orthorhombic Sr₂PdAgIn₄ (space group Amm2, orthorhombic) | DFT-r2SCAN | nearest neighbours (Pd–In): 2.80 Å | nearest neighbours (Ag–In): 2.85 Å | nearest neighbours (Sr–Pd): 3.12 Å | nearest neighbours (Sr–Ag): 3.18 Å
C11H11N3O (space group P-1) | r2SCAN+rVV10 | nearest neighbours (H–N): 1.02 Å | nearest neighbours (C–H): 1.08 Å | nearest neighbours (C–O): 1.24 Å | nearest neighbours (C–N): 1.33 Å | nearest neighbours (N–N): 1.35 Å | nearest neighbours (C–C): 1.38 Å
trigonal Sr₃Nb₂VO₉ (space group P3̄m1, trigonal) | r2SCAN+U | gap slope with pressure: -24.9 meV/GPa | theoretical gap slope with log volume: 3.96 eV | theoretical least direct gap slope with log volume: 3.44 eV | log moment slope with log volume: 0.62 | hydrostatic bulk modulus: 159 GPa
trigonal KCeCr₂O₈ (space group P3̄m1, trigonal) | r2SCAN+U | mean Bader charge (K): 0.90 e | mean Bader charge (Ce): 2.28 e | mean Bader charge (Cr): 2.22 e | mean Bader charge (O): -0.95 e
monoclinic MoAl₃ (space group C2/m, monoclinic) | DFT-r2SCAN | plasma frequency: 0.43 eV | rms Fermi velocity: 2.25 ×10⁵ m/s | resistivity times mean free path: 694 ×10⁻¹⁶ Ω m² | lowest plasma frequency: 0.30 eV | highest plasma frequency: 0.51 eV | resistivity times mean free path along best axis: 564 ×10⁻¹⁶ Ω m²
hexagonal Hf₆CrTe₂ (space group P6̄2m, hexagonal) | DFT-r2SCAN | states at the Fermi level: 0.57 per eV per atom
cubic WCr₄Ru (space group F4̄3m, cubic) | DFT-r2SCAN | unscreened plasma energy of free electrons: 3.61 eV | lowest plasmon: 10.73 eV | plasmonic quality −ε1/ε2 at 633 nm: 0.27 | sunlight absorbed by an opaque piece: 34 % | daylight through a 10 nm film: 11 % | mean interband ε2 from 800 to 2500 nm: 64
Co2Ni2Pt (space group C2/m) | DFT-r2SCAN | formation energy: -0.1 eV/atom